Computed values

crystal; space group; case; theory; remark; result; measured
orthorhombic CN; Pnnm, No. 58; (010) facet, film thickness 7.9 Å; r²SCAN; -; "avg. NN distance rNN 1.405 Å; extent of the slab's atomic coordinates along the surface normal 6.092 Å; minimum atomic pair distance r_min 1.376 Å"; -
monoclinic Ni7Sn8; P2/m, No. 10; neutral vacancy on the Ni sublattice (V_Ni) (site 1 of 5), 30-site supercell; r²SCAN; -; "mean outward displacement of first-shell atoms from the defect site -0.055 Å; maximum change in position of a host atom 0.142 Å"; -
monoclinic Ca2HgBr6; C2/m, No. 12; neutral Hg-on-Ca antisite defect (Hg_Ca), 27-site supercell; r2SCAN+D3(BJ); -; "mean outward displacement of first-shell atoms from the defect site -0.043 Å; maximum change in position of a host atom 0.083 Å"; -
Cd4HgS4Te; Imm2; (010) surface, 8.5 Å film; HSE; -; IP 5.73 eV; -
monoclinic KAuCdS2; P2/c, No. 13; (010) facet, film thickness 10.7 Å; HISS; doubtful: it includes the strain energy of another functional's geometry; surface energy σ 0.48 J m-2; -
tetragonal TaCuGe2; P4/nmm, No. 129; neutral B interstitial defect (B_i), relative to the pure elements, supercell of 32 atoms; GGA-PBEsol; -; ΔEf 2.31 eV; -
CoCu2Al; R3m; -; PET-OMat-S (machine-learned potential); -; E_f -0.02 eV per atom; -
Sc5SbSe5; C2/m; -; GGA-PBEsol; -; E_f -1.59 eV per atom; -
SrNiSn3; I4mm; -; HSE; -; density of electronic states g(E) within roughly 0.4 eV on either side of the Fermi level 0.284 states/eV per atom; -
tetragonal NiBiO4; I4_1md, No. 109; (100) facet, film thickness 10.0 Å; r²SCAN; doubtful: the gap is so narrow that the bands may be crossed or inverted; calculated electronic band gap 0.08 eV; -
triclinic Sn2WMo2S10; P1, No. 1; substitutional In on the Sn site (In_Sn), 1/4 substitution; r²SCAN; doubtful: it includes the strain energy of another functional's geometry; substitution energy E_sub -0.07 eV; -
orthorhombic VAlF5; Immm, No. 71; (001) facet, film thickness 7.6 Å; PBEsol+U; -; electron affinity 4.24 eV; -
trigonal BaMg2SbBi; P3m1, No. 156; substitutional Sn on the Sb site (Sn_Sb), 1/9 substitution; GGA-PBEsol; doubtful; substitution energy E_sub 1.35 eV; -
cubic tungsten; Im-3m, No. 229; -; TPSS; -; calculated electronic band gap 0.00 eV; band gap = 0 eV (a metal, no gap)
rhombohedral CaCu2Al; R-3m, No. 166; (11-20) facet, film thickness 12.6 Å; HSE; doubtful: it includes the strain energy of another functional's geometry; surface energy σ 1.23 J m-2; -
rhombohedral CaIn2SnO6; R3, No. 146; neutral Ca interstitial (Ca_i), 30-site supercell; HSE; -; "calculated widest gap in the density of states around EF 1.544 eV; calculated E_LUMO − E_HOMO 0.938 eV"; -
cubic SrLaCoH6; F-43m, No. 216; neutral La interstitial (La_i), 36-site supercell; rev-vdW-DF2; doubtful; total spin moment per cell 6.649 μB; -
monoclinic Pt3AgCu8; C2/m, No. 12; (001) facet, film thickness 19.2 Å; r²SCAN; doubtful: the cells may differ in a second way, such as a distortion that only some of them made, so their differences needn't come from the stated change; "extent of the slab's atomic coordinates along the surface normal 17.49 Å; minimum atomic pair distance r_min 2.508 Å"; -
monoclinic In3PAs2; Pm, No. 6; -; MACE-MPA-0 (machine-learned potential); -; compression modulus 58 GPa; -
monoclinic ordered MgAl1.5Ga0.5GeN4; Cm, No. 8; -; HSE; -; calculated electronic band gap 2.14 eV; -
Sr3Au4Al2; C2/m; (010) surface, 6.9 Å film; r²SCAN; -; density of electronic states g(E) within roughly 0.2 eV on either side of the Fermi level 0.576 states/eV per atom; -
TiNi2Cu; P4/mmm; neutral Cu-on-Ni antisite, 32-atom cell; r2SCAN+rVV10; -; density of electronic states g(E) within roughly 0.4 eV on either side of the Fermi level 0.503 states/eV per atom; -
tetragonal LaAu2Ag2; I4/mmm, No. 139; -; optB88-vdW; -; density of electronic states g(E) within roughly 0.2 eV on either side of the Fermi level 0.422 states/eV per atom; -
monoclinic Pd2Au2Cu; C2/m, No. 12; -; PET-OMat-S (machine-learned potential); -; compression modulus 146 GPa; -
hexagonal LiSrP; P6_3/mmc, No. 194; -; HSE; -; E_f -1.09 eV per atom; -
tetragonal tin(IV) sulfide; I-42d, No. 122; -; r²SCAN; -; "lattice parameter a 5.898 Å; c-axis length 9.932 Å"; -
hexagonal Ti3Co2Au3; P-62m, No. 189; (10-10) facet, film thickness 5.9 Å; HSE; -; workfunction 4.09 eV; -
InGa5TeSe5; -; nanosheet; HISS; doubtful; electron affinity 3.47 eV; -
monoclinic KRbNbBr2I4; C2, No. 5; -; r²SCAN; -; volume per atom 38.5 Å^3/atom; -
trigonal ordered In1.5Al1.5NAs2; P3m1, No. 156; neutral vacancy on the In sublattice (V_In) (next to 4 As), relative to the pure elements, supercell of 36 atoms; HSE; doubtful: it includes the strain energy of another functional's geometry; ΔEf 2.22 eV; -
monoclinic B4P2AsSb; Cm, No. 8; (010) facet, film thickness 8.4 Å; optB88-vdW; -; IP 5.44 eV; -
PdPt2AgO6; Cmmm; -; GGA-PBEsol; -; "density of electronic states g(E) within roughly 0.4 eV on either side of the Fermi level 0.351 states/eV per atom; ΔH_mix relative to Pt3AgO6 (Cmmm) and Pd3AgO6 (Cmmm) -24.51 meV/atom"; -